When Ga1 Mn2 S4 (Fd-3m) is calculated with DFT-r2SCAN, the S-site field-gradient asymmetry parameter is 0.00, the magnitude of e²qQ/h at the S site is 13.0 MHz and the frequency of the uppermost S NQR line is 6.52 MHz.

When Gd3O4Br (Cmcm) is calculated with DFT-r2SCAN, the average atomic basin volume of gadolinium from Bader analysis is 15.7 Å3, the average atomic basin volume of oxygen from Bader analysis is 15.5 Å3 and the average atomic basin volume of bromine from Bader analysis is 35.4 Å3.

When C2 Cr3 Ga2 Ti1 (P3m1) is calculated with DFT-r2SCAN, the maximum local spin magnetic moment μ_spin within a sphere is 1.98 μB.

We ran DFT-r2SCAN on Ag1 Al2 Cr1 (P4/mmm) and found that its L* (CIELAB colour) is 77, its a* is -2, its CIE 1976 b* coordinate is 1 and its C*_ab is 3.